Computed values

1. tantalum iridium sulfide (Ta2IrS6) (C2/m): r2SCAN+rVV10 d_NN(Ir–S) 2.32 Å, d_NN(Ta–S) 2.47 Å
2. Mn2Co3IrGa2 intermetallic (P-4m2): DFT (r2SCAN) d_NN(Co–Ga) 2.47 Å, d_NN(Mn–Co) 2.47 Å, d_NN(Mn–Ir) 2.55 Å